Computed values

Crystal; Case; Functional; Remark; Result
gaseous WCl3Br; name: bromotrichlorotungsten; binary-encounter-Bethe (BEB) theory on G0W0 levels//ωB97X-D3(BJ); not checked against measurements; "total electron-impact ionization cross section at 10 eV 0.280 Å²; total electron-impact ionization cross section at 12 eV 0.749 Å²; total electron-impact ionization cross section at 15 eV 3.32 Å²; total electron-impact ionization cross section at 20 eV 8.32 Å²; total electron-impact ionization cross section at 30 eV 14.5 Å²; total electron-impact ionization cross section at 50 eV 18.9 Å²"
gaseous PMe2(NEtMe); name: (ethylmethylamino)dimethylphosphine; binary-encounter-Bethe (BEB) theory on G0W0 levels//ωB97X-D3(BJ); not checked against measurements; "total electron-impact ionization cross section at 10 eV 0.561 Å²; total electron-impact ionization cross section at 12 eV 1.33 Å²; total electron-impact ionization cross section at 15 eV 3.42 Å²; total electron-impact ionization cross section at 20 eV 8.40 Å²; total electron-impact ionization cross section at 30 eV 15.5 Å²; total electron-impact ionization cross section at 50 eV 21.0 Å²"
gaseous AlCl2(StBu); name: (tert-butanethiolato)dichloroaluminium; binary-encounter-Bethe (BEB) theory on G0W0 levels//ωB97X-D3(BJ); not checked against measurements; "total electron-impact ionization cross section at 10 eV 0.0575 Å²; total electron-impact ionization cross section at 12 eV 0.651 Å²; total electron-impact ionization cross section at 15 eV 3.49 Å²; total electron-impact ionization cross section at 20 eV 9.51 Å²; total electron-impact ionization cross section at 30 eV 17.7 Å²; total electron-impact ionization cross section at 50 eV 23.8 Å²"
gaseous V(SH)2; name: bis(sulfanyl)vanadium; binary-encounter-Bethe (BEB) theory on Hartree-Fock orbitals with an ωB97M-V threshold; "not checked against measurements; its ionization threshold is unsure"; total electron-impact ionization cross section at 10 eV 0.123 Å²
gaseous SiCl(NH2); name: amidochlorosilicon; binary-encounter-Bethe (BEB) theory on G0W0 levels//ωB97X-D3(BJ); not checked against measurements; "total electron-impact ionization cross section at 10 eV 0.0744 Å²; total electron-impact ionization cross section at 12 eV 0.573 Å²; total electron-impact ionization cross section at 15 eV 2.01 Å²; total electron-impact ionization cross section at 20 eV 4.30 Å²; total electron-impact ionization cross section at 30 eV 7.30 Å²; total electron-impact ionization cross section at 50 eV 9.47 Å²"
gaseous TaCl2; name: tantalum dichloride; binary-encounter-Bethe (BEB) theory on G0W0 levels//ωB97X-D3(BJ); "not checked against measurements; a ground state's spin is unsure"; "total electron-impact ionization cross section at 10 eV 0.484 Å²; total electron-impact ionization cross section at 12 eV 1.07 Å²; total electron-impact ionization cross section at 15 eV 3.01 Å²; total electron-impact ionization cross section at 20 eV 6.14 Å²; total electron-impact ionization cross section at 30 eV 9.78 Å²; total electron-impact ionization cross section at 50 eV 12.2 Å²"
gaseous Zn(SiH3)2; name: bis(silyl)zinc; binary-encounter-Bethe (BEB) theory on G0W0 levels//ωB97X-D3(BJ); not checked against measurements; "total electron-impact ionization cross section at 10 eV 0.266 Å²; total electron-impact ionization cross section at 12 eV 0.830 Å²; total electron-impact ionization cross section at 15 eV 3.00 Å²; total electron-impact ionization cross section at 20 eV 6.29 Å²; total electron-impact ionization cross section at 30 eV 10.3 Å²; total electron-impact ionization cross section at 50 eV 12.7 Å²"
gaseous MnH2; name: manganese dihydride; binary-encounter-Bethe (BEB) theory on Hartree-Fock orbitals with an ωB97M-V threshold; not checked against measurements; "total electron-impact ionization cross section at 10 eV 0.0339 Å²; total electron-impact ionization cross section at 12 eV 0.491 Å²"
gaseous RuMe(CO)2; name: dicarbonyl(methyl)ruthenium; binary-encounter-Bethe (BEB) theory on Hartree-Fock orbitals with an ωB97M-V threshold; not checked against measurements; total electron-impact ionization cross section at 10 eV 0.104 Å²
gaseous HfF(NMe2)3; name: tris(dimethylamido)fluorohafnium; binary-encounter-Bethe (BEB) theory on Hartree-Fock orbitals with an ωB97M-V threshold; not checked against measurements; "total electron-impact ionization cross section at 10 eV 0.820 Å²; total electron-impact ionization cross section at 12 eV 1.84 Å²; total electron-impact ionization cross section at 15 eV 3.86 Å²"
gaseous SnCl2(NEtMe); name: dichloro(ethylmethylamido)tin; binary-encounter-Bethe (BEB) theory on G0W0 levels//ωB97X-D3(BJ); not checked against measurements; "total electron-impact ionization cross section at 10 eV 0.250 Å²; total electron-impact ionization cross section at 12 eV 1.38 Å²; total electron-impact ionization cross section at 15 eV 4.33 Å²; total electron-impact ionization cross section at 20 eV 9.59 Å²; total electron-impact ionization cross section at 30 eV 16.7 Å²; total electron-impact ionization cross section at 50 eV 21.9 Å²"
gaseous Al(MeCp)Me2; name: dimethyl(methylcyclopentadienyl)aluminium; binary-encounter-Bethe (BEB) theory on G0W0 levels//ωB97X-D3(BJ); not checked against measurements; "total electron-impact ionization cross section at 10 eV 0.518 Å²; total electron-impact ionization cross section at 12 eV 1.67 Å²; total electron-impact ionization cross section at 15 eV 4.41 Å²; total electron-impact ionization cross section at 20 eV 10.1 Å²; total electron-impact ionization cross section at 30 eV 18.0 Å²; total electron-impact ionization cross section at 50 eV 24.0 Å²"
gaseous TaCl4(acac); name: (acetylacetonato)tetrachlorotantalum; binary-encounter-Bethe (BEB) theory on G0W0 levels//ωB97X-D3(BJ); not checked against measurements; "total electron-impact ionization cross section at 10 eV 0.0181 Å²; total electron-impact ionization cross section at 12 eV 0.918 Å²; total electron-impact ionization cross section at 15 eV 4.71 Å²; total electron-impact ionization cross section at 20 eV 12.3 Å²; total electron-impact ionization cross section at 30 eV 22.9 Å²; total electron-impact ionization cross section at 50 eV 31.6 Å²"
gaseous MoF2Cl2; name: dichlorodifluoromolybdenum; binary-encounter-Bethe (BEB) theory on G0W0 levels//ωB97X-D3(BJ); not checked against measurements; "total electron-impact ionization cross section at 10 eV 0.0348 Å²; total electron-impact ionization cross section at 12 eV 0.232 Å²; total electron-impact ionization cross section at 15 eV 1.32 Å²; total electron-impact ionization cross section at 20 eV 4.21 Å²; total electron-impact ionization cross section at 30 eV 8.43 Å²; total electron-impact ionization cross section at 50 eV 12.1 Å²"
gaseous Hf(OEt)4; name: tetraethoxohafnium; binary-encounter-Bethe (BEB) theory on G0W0 levels//ωB97X-D3(BJ); not checked against measurements; "total electron-impact ionization cross section at 10 eV 0.0555 Å²; total electron-impact ionization cross section at 12 eV 1.23 Å²; total electron-impact ionization cross section at 15 eV 4.42 Å²; total electron-impact ionization cross section at 20 eV 12.1 Å²; total electron-impact ionization cross section at 30 eV 23.4 Å²; total electron-impact ionization cross section at 50 eV 33.1 Å²"